With r2SCAN meta-GGA, we obtain for TiPdNiAl [P-6m2] a volume of 14.5 Å³/atom. With HSE06 hybrid DFT, we obtain for ZrTaW$_{2}$C$_{4}$ (zirconium tantalum tungsten carbide) [C2/m] a theoretical band gap of 0.00 eV. With r2SCAN meta-GGA, we obtain for Hf$_{2}$SnO (hafnium tin oxide) [Cc] a formation energy of -1.45 eV/atom. Calculations on Au3AgIn3Bi2 [C2221] with SevenNet-0 (machine-learned potential) yield a volume of 26.2 Å³/atom. With DFT-LDA, we obtain for Mo3Te2S2 [C2/m] a density of states within about 0.2 eV of the Fermi level of 0.685 states/eV per atom. With GGA-PBEsol, we obtain for kiddcreekite Cu$_{6}$SnWS$_{8}$ an electron effective mass of 0.14 m_e. Calculations on Gd2MnIr4As3 [P-4m2] with r2SCAN meta-GGA (remark: without LO-TO splitting) yield a highest zone-center phonon of 309 cm-1. Calculations on BN [Fmm2] with r2SCAN+rVV10 yield a longest distance from B to its first shell of neighbours of 1.445 Å. With DFT-LDA, we obtain for PdCo2Pt5Ni2 [P2/m] (+2% uniaxial strain along [100]) a density of states within about 0.2 eV of the Fermi level of 1.320 states/eV per atom, a spin polarisation near the Fermi level of -45.00 % and a largest spin moment on one atom of 1.846 μB. Calculations on VSn$_{4}$S$_{8}$Se$_{2}$ [P3m1] with r2SCAN+rVV10 yield a volume of 22.7 Å³/atom. Calculations on NbW$_{2}$MoS$_{8}$ (niobium tungsten molybdenum sulfide) [P3m1] ([1$\bar{1}$00] axis strained uniaxially by -2.4%) with r2SCAN+rVV10 yield a mean transverse strain of 0.516 %. With rev-vdW-DF2, we obtain for PSb$_{2}$Te$_{4}$ [R$\bar{3}$m] a volume of 29.6 Å³/atom.